Calculated properties

Within r2SCAN+rVV10//rev-vdW-DF2, MoOCl4 adsorbed on the Si-terminated (10-11) surface of hexagonal MoSi2 (remark: the same calculation in rev-vdW-DF2 missed its lab check) is found to have an adsorption energy (negative values indicate binding) of -3.83 eV and a formation energy w.r.t. Mo(s) + HCl(g) + H2O(g) + H2(g) of -4.52 eV.

Mo-substitutional Cu in freestanding ML 2H-MoSe2 was studied in dielectric-dependent range-separated hybrid r2SCAN (remark: the defect holds the carrier little better than the perfect sheet does; a charge is only barely stable; such values missed their lab check), where its (2-/1-) thermodynamic transition level above the valence band edge equals 2.36 eV, its (2-/1-) thermodynamic transition level below the conduction band edge equals 0.07 eV and its (-1/-2) transition level referenced to vacuum equals -3.62 eV.

the gas-phase reaction HfCl4 + Si(NH2)4 → Hf(NH2)Cl3 + SiCl(NH2)3 (second reactant: a molecular model of an amino group; surface modeled: silicon nitride) was studied in ωB97M-V//ωB97X-D3(BJ) (remark: another of the model's groups binds in the highest saddle, which may lie too low), where its κ_Eckart (highest TS, 100 °C) equals 1, its κ_Eckart (highest TS, 200 °C) equals 1, its κ_Eckart (highest TS, 300 °C) equals 1 and its κ_Eckart (highest TS, 400 °C) equals 1.

Within DFT (PBEsol), wurtzite-type AlN with magnesium substituted on 12.5% and titanium on 12.5% of the cation sites (stress-free, Al36Mg6Ti6N48 SQS supercell, one configuration) (remark: the same calculation in r2SCAN+rVV10 missed its lab check) is found to have an electromechanical coupling coefficient k_t² of 13.4 %.

WCl4 on Si-terminated tetragonal WSi2(112) with 14.5 preadsorbed Si atoms/nm² (in-plane cell area 1.24 nm²) was studied in RPBE//rev-vdW-DF2 (remark: the same calculation in rev-vdW-DF2 missed its lab check on clean surfaces; the surface itself rearranges; an adsorbed state may be short-lived; the search may have missed a lower arrangement of the layer), where its adsorption energy (negative values indicate binding) equals -1.57 eV.

Interstitial Ni in 4H-SiC [P63mc] (4H polytype, charge +2, spin 1, about C3v symmetry, nucleus: Si with 4 C at 1.85 to 1.94 Å and 1 Ni at 2.56 Å, 2.56 Å from the atom with the most spin, mean of 3 alike) was studied in DD-PBE0 on HSE06 geometries (remark: the isotropic part lacks core polarization), where its Fermi-contact hyperfine coupling a for silicon-29 equals -3.69 MHz and its anisotropic part b of the silicon-29 hyperfine interaction (where A∥ = a + 2b) equals -0.92 MHz.

Within ωB97M(2)//PBE0-D3(BJ), the gas-phase reaction AsH2(NHtBu) → AsH2(NH2) + Me2C=CH2 (remark: not checked against measurements) is found to have an enthalpy of reaction at 298 K of 71.5 kJ mol⁻¹.

A Ru_Ga center in Al7GaN8 [Cm] (ordered phase of the alloy) was studied in hybrid DFT (HSE06), where its Ru–N nearest-neighbour bond length for charge -1 equals 2.08 Å, its distance of the Ru atom from the lattice site, charge -1 equals 0.18 Å, its Ru–N nearest-neighbour bond length for charge -2 equals 2.14 Å and its distance of the Ru atom from the lattice site, charge -2 equals 0.23 Å.

Within HSE06 on r2SCAN geometries, O substituting for N at a mixed (a+c) threading dislocation in gallium nitride (GaN) [P63mc] (b = (1/3)⟨11-23⟩, u = [0001], gliding on (1-100), lowest-energy core of those found, linear defect density 1/(10.4 Å)) (remark: the same calculation in r2SCAN missed its lab check in Si; may not be converged with the cell's size) is found to have a defect–dislocation interaction energy at defect charge q = +1, with attraction counted as positive of 1.36 eV.

Within HSE06 ΔSCF on r2SCAN+rVV10 geometries, a surface Ga atom (bonded to 4 O, and to N of the adsorbate; 1.9 Å below the adsorbate-free surface's top heavy atom) beside intact adsorbed SiH(NMe2)3 on bare, unpassivated amorphous InGaZnO4 (θ = 0.86 nm⁻²) (remark: its lab check passed, but had no case like this; one small patch, and a learned potential made the glass; at best metastable, as a reacted form is lower; a bond of the surface opens) is found to have a Ga 2p3/2 BE shift from the substrate signal of -0.08 eV.

gaseous Zn(iPr) (name: isopropylzinc) was studied in ωB97M-V without VV10//ωB97X-D3(BJ) (remark: not checked against measurements), where its α_iso (static, electronic) equals 12.6 Å3.

Within r2SCAN+rVV10, a pseudomorphic Pd overlayer on Mo(100) is found to have a biaxial misfit strain relative to the film's own fcc (100) plane (tensile positive) of 14.3 % and a biaxial strain ε vs. bcc (100) at equal volume per atom (tensile > 0) of 1.8 %.

Within DFT (r2SCAN), the F_i–Se_Si center in silicon (Si) (charge 0, C1 but nearly Cs symmetry, atom: the defect's F, with 1 Si as neighbours) (remark: a nearby empty level may soften the modes too much) is found to have a largest wavenumber from the one-atom partial Hessian (rest of the lattice frozen) of 669 1/cm, a ν̃_E (intermediate-stiffness axis, all other atoms fixed) of 146 1/cm and an Einstein wavenumber along the softest principal axis (all other atoms fixed) of 93 1/cm.

The reaction Ru(dmbd)(CO)2* + H2 → Ru(dmbd)(CO)2(H2) (which leaves the surface) on β-Si3N4(0001) with 6.0 OH and 6.0 NH per nm², carrying the product of Ru(dmbd)(CO)3 → Ru(dmbd)(CO)2* + CO (A = 1.50 nm² per cell) was studied in r2SCAN+rVV10 (remark: the saddle may be that of another motion; the slab has a lower form), where its Bader net atomic charge of the reacting O at the saddle point equals -1.48 e and its Bader net atomic charge of the reacting Ru at the saddle point equals 0.80 e.

perovskite-phase CaTiO3 with Hf occupying 2 of the Ti sites in 8 formula units (P21, one SQS, σij = 0, pseudocubic frame with a ≤ b ≤ c) was studied in PBEsol on r2SCAN+rVV10 geometries (remark: this method missed its lab check), where its ε∞,aa equals 5.69, its ε∞ (E ∥ b) equals 5.64 and its ε^∞_cc equals 5.53.

Within rev-vdW-DF2, SiF2CH3_ad → SiFCH3_ad + F_ad on IrSi (011) (Si-terminated, axes b < a < c) (remark: this method missed its lab check) is found to have an Ea from the adsorbed reactant of 0.06 eV.

Within r2SCAN with semicore states, an O atom (bonded to 1 In and 2 Ga at 1.88 to 2.04 Å) in amorphous In-Ga-Zn oxide (In:Ga:Zn = 1:2:1) (defect-free, quenched sample 4) (remark: such values missed their lab check; a learned potential made the glass) is found to have a ¹⁷O quadrupole coupling C_Q (eQV_zz/h) of 3.62 MHz.

BuSH adsorbed on bare Cu(111) (non-dissociative adsorption, θ = 1.14 nm⁻²) was studied in r2SCAN+rVV10, where its surface distortion energy equals 0.06 eV, its distortion energy of the adsorbate, E_dist,ads equals 0.05 eV, its ΔE_int of the deformed adsorbate and slab equals -1.24 eV and its nonlocal dispersion contribution to the adsorption energy equals -0.49 eV.

Within DFT (PBEsol), anatase TiO2 ((100) film at -0.5% biaxial strain, space group Imma) (remark: not checked against measurements) is found to have a strain energy with respect to the stress-free structure of 1.6 meV per formula unit and an avg. in-plane stress (tensile +, compressive −) of -1.5 GPa.

Within HSE06 ΔSCF on r2SCAN+rVV10 geometries, an O atom (in CO; bonded to C) of reacted CO (inserted into a surface Si-O bond) on dehydrated amorphous SiO2 with strained, exposed Si sites and 1.4 free OH/nm² (θ = 0.69 nm⁻²) (remark: not checked against measurements; one small patch, and a learned potential made the glass; the surface is metastable, as it has a lower form; other products may be lower) is found to have an O 1s core-level shift with respect to C-bound O in gaseous CO of -4.47 eV.

A Ru_W center in ditungsten carbide (W2C) [P-31m] (element-rich limits at μi = μi(pure element) or where a vacancy formation energy reaches zero, other compounds neglected) was studied in optB86b-vdW on r2SCAN geometries (remark: not checked against measurements), where its solution energy of Ru under W-rich conditions, relative to bulk Ru equals 0.63 eV and its solution energy of Ru under C-rich conditions, relative to bulk Ru equals 0.55 eV.

Within DFT (r2SCAN), an O vacancy (charge +1; the missing O was bonded to 2 Ga and 1 Zn; nearest metals Ga at 1.8 Å, Zn at 2.2 Å, Ga at 2.3 Å, Zn at 3.1 Å and Ga at 3.1 Å) in amorphous 1:3:6 indium-gallium-zinc oxide (remark: not checked against measurements; a learned potential made the glass; it may ionize in a larger cell; this form is never the stable one in HSE06) is found to have an In, Ga and H hyperfine-induced ESR width (SD of the full spectrum about its centre) of 105.6 mT, a root-mean-square width of the entire electron spin resonance spectrum arising from indium, gallium and hydrogen hyperfine interactions (neglecting the nucleus that broadens it most) of 7.6 mT and a fractional spin participation ratio in a supercell of approximately 150 atoms of 0.032.

Within r2SCAN+rVV10, a free-standing (101) slab of polar orthorhombic (Pca21) HfO2 with 8 cation layers (polar direction c, surface excess of 1 O per 36 Å² on each side, as peroxo species) (remark: not checked against measurements; includes the effect of the field from its faces' net charge; it may have no barrier to the lower form; only metastable) is found to have a slab energy in excess of the bulk crystal and free O2 at 0 K, divided by the total area of both surfaces of 2.330 J/m², an energy measured from the monoclinic (P21/c) bulk and a reservoir of free O2 at 0 K of 706.4 meV per cation, an E_ads per O bound as peroxide (vs. bare film + O2, negative if favorable) of -0.090 eV and a relative energy (vs. this slab's lowest-energy structure found) of 48 meV per cation.

Be2Re [P63/mmc] was studied in RPBE (remark: not checked against measurements), where its total Fermi surface area, summed over both spins equals 31.5 Å⁻², its Fermi velocity averaged over the Fermi surface equals 5.96 ×10⁵ m/s and its Fermi-level DOS per atom equals 0.362 states/(eV atom).